Computed values

1. Pt2In3 (P-3m1), -2% uniaxial strain along [11-20]: PBEsol (remark: doubtful) ΔE vs. the undeformed cell 2.391 meV per atom
2. AgGa₂PSe₂ (#119), (001) in-plane biaxial strain of +0.5%: PBEsol ΔE vs. the undeformed cell 0.243 meV per atom, average in-plane stress (tensile positive) 0.398 GPa
3. orthorhombic beryllium silicon nitride (#33), [010] axis strained uniaxially by -1.6%: r²SCAN ΔE vs. the undeformed cell 3.232 meV per atom, tension-positive uniaxial stress -7.521 GPa
4. ScBr₂I (#12), (001) in-plane biaxial strain of -1.2%: PET-MAD-S 1.6+D3(BJ) (machine-learned potential) ΔE vs. the undeformed cell 1.474 meV per atom, average in-plane stress (tensile positive) -0.614 GPa
5. MgRhCo₂C (#123), (001) in-plane biaxial strain of +1.5%: PBEsol ΔE vs. the undeformed cell 7.058 meV per atom, average in-plane stress (tensile positive) 6.596 GPa
6. AgInTeS (#24), [100] axis strained uniaxially by +2%: PBEsol+D3(BJ) ΔE vs. the undeformed cell 0.640 meV per atom, tension-positive uniaxial stress 0.406 GPa
7. V8O15 (P-1), +1.5% uniaxial strain along [010]: SevenNet-l3i5 (machine-learned potential) ΔE vs. the undeformed cell 1.315 meV per atom, tension-positive uniaxial stress 2.731 GPa
8. ordered Hf₀.₂₅Ti₀.₇₅O₂ (#8), (001) in-plane biaxial strain of +1%: PET-OMat-S (machine-learned potential) ΔE vs. the undeformed cell 1.872 meV per atom, average in-plane stress (tensile positive) 2.428 GPa
9. RuFeP₂ (#11), (001) biaxial strain, ε∥ = +1%, ε⊥ = 0: PET-OMat-S (machine-learned potential) ΔE vs. the undeformed cell 3.476 meV per atom, average in-plane stress (tensile positive) 4.352 GPa
10. Fe5PdNi6 (Cmmm), -1.5% uniaxial strain along [100]: EAM (force field) ΔE vs. the undeformed cell 0.458 meV per atom, tension-positive uniaxial stress -0.784 GPa
11. K₄Na₂SbBi (#187), [11̄00] axis strained uniaxially by -1.2%: PET-MAD-S 1.6 (machine-learned potential) ΔE vs. the undeformed cell 0.489 meV per atom, tension-positive uniaxial stress -0.335 GPa
12. TiSTe (#156), (0001) in-plane biaxial strain of +3.6%: r²SCAN+D3(BJ) ΔE vs. the undeformed cell 22.46 meV per atom, average in-plane stress (tensile positive) 4.183 GPa
13. ordered InP₀.₅As₀.₅ (#6), (100) biaxial strain, ε∥ = +1.5%, ε⊥ = 0: PET-OMAD-S (machine-learned potential) ΔE vs. the undeformed cell 5.056 meV per atom, average in-plane stress (tensile positive) 1.949 GPa
14. Mg₂Ge₂P₃As (#6), [001] axis strained uniaxially by -1%: PBEsol ΔE vs. the undeformed cell 0.461 meV per atom, tension-positive uniaxial stress -0.599 GPa
15. Sr₂SH₂ (#164), [11̄00]–[0001] shear strain: +4.5%: PET-MAD-S 1.6 (machine-learned potential) ΔE vs. the undeformed cell 4.867 meV per atom, shear stress component 1.631 GPa
16. SC16 gallium monoarsenide, +2% uniaxial deformation along [110], cell otherwise fixed: GFN1-xTB (tight binding) ΔE vs. the undeformed cell 2.545 meV per atom, tension-positive uniaxial stress 1.809 GPa
17. Zn2TiO4 (P4322), +1.5% biaxial strain in the (001) plane: r²SCAN ΔE vs. the undeformed cell 2.803 meV per atom, average in-plane stress (tensile positive) 2.791 GPa
18. Ag₁₅P₄S₁₆Cl₃ (#220), (110) in-plane biaxial strain of +1.5%: PBEsol (remark: doubtful: the cells may differ in a second way, such as a distortion that only some of them made, so their differences needn't come from the stated change) ΔE vs. the undeformed cell -1.026 meV per atom, average in-plane stress (tensile positive) 0.565 GPa
19. HfZrTa₄Mo₂C₆ (#6), (010) in-plane biaxial strain of +1.5%: MACE-MPA-0 (machine-learned potential) ΔE vs. the undeformed cell 8.913 meV per atom, average in-plane stress (tensile positive) 7.510 GPa
20. LuHI₂ (#194), [112̄0] axis strained uniaxially by +1.6%: rev-vdW-DF2 ΔE vs. the undeformed cell 1.510 meV per atom, tension-positive uniaxial stress 1.224 GPa
21. Al₂InAs₃ (#36), [001] axis strained uniaxially by +0.75%: r²SCAN ΔE vs. the undeformed cell 0.569 meV per atom, tension-positive uniaxial stress 0.989 GPa
22. ordered In₀.₇₅Ga₀.₂₅Sb (#121), +2% uniaxial deformation along [110], cell otherwise fixed: MS1 ΔE vs. the undeformed cell 3.132 meV per atom, tension-positive uniaxial stress 1.451 GPa
23. Sr6In2O (Fm-3m), -0.5% uniaxial strain along [111]: MACE-MPA-0 (machine-learned potential) ΔE vs. the undeformed cell 0.133 meV per atom, tension-positive uniaxial stress -0.252 GPa
24. lanthanum copper oxide (#64), [001]–[100] shear strain: +0.75%: SevenNet-0 (machine-learned potential) ΔE vs. the undeformed cell 0.174 meV per atom, shear stress component 0.531 GPa